Computed values

crystal; space group; case; theory; remark; result
K1 La1 O6 Ru1 Ti1; P4mm; (1+1) SL; MACE-MPA-0 (machine-learned potential); -; bulk modulus 172 GPa
Co3 Fe2 Ni3; P-4m2; -; PET-OMat-S (machine-learned potential); -; elastic constant C44 138.0 GPa
O4 Ta1 V1; I-4m2; -; GGA-PBE; doubtful: it includes the strain energy of another functional's geometry; formation energy -2.6 eV/atom
InTe; -; sheet, two layers, parallel, Te over Te; r2SCAN+D3(BJ); -; ionization potential 5.4 eV
Mg2CdZnS4; C2/m; -; MACE-MPA-0+D3(BJ) (machine-learned potential); -; volume 17 Å³/atom
AgYTe2; I-42d; -; PET-OMat-S (machine-learned potential); -; bulk modulus 34 GPa
CdHgZn2Se2Te2; Pm; 1 + 1 superlattice; GGA-PBEsol; -; "mean distance from Hg to its 4 nearest neighbours 2.695 Å; mean distance from Cd to its 4 nearest neighbours 2.678 Å"
Br2 Cd1; -; atomically thin sheet, bilayer, 0° twist, Br atop Br; rev-vdW-DF2; -; binding energy of the two layers 0.121 J/m²
Nb1 Ru2 Sc1; Fm-3m; -; GGA-PBE; doubtful: it includes the strain energy of another functional's geometry; formation energy -0.5 eV/atom
MgZnSnSiO6; R3; 1 + 1 superlattice; MACE-MPA-0 (machine-learned potential); -; bulk modulus 195 GPa
ordered WGe₀.₂₅Si₁.₇₅; Imm2; -; r2SCAN meta-GGA; -; formation energy -0.2 eV/atom
Sb2Se3; -; sheet, two layers, parallel, Se over a deeper Se; PBE0@PBE; doubtful: the step to a band edge, which was taken from another method's bands, may not hold here; computed smallest direct gap 0.944 eV
B1 In1 Sb2; P-4m2; -; r2SCAN+D4; -; density of states within about 0.4 eV of the Fermi level 0.138 states/eV per atom
ZrPdSn; F-43m; -; GGA-PBEsol; -; electron effective mass 0.52 m_e
Cu1 Li1 O6 Ta2; R-3; (2+2) SL; GGA-PBEsol; -; "hole mass (harmonic mean over directions) 2.306 m_e; shear modulus (Hill average) 74.07 GPa; Young's modulus (Hill average) 196.9 GPa; Poisson's ratio (Hill average) 0.329; longitudinal speed of sound in a polycrystal 5.972 km/s; transverse speed of sound in a polycrystal 3.012 km/s"
Sb1 Sc1 Te3; -; atomically thin sheet; r2SCAN+rVV10; doubtful; ionization potential 4.7 eV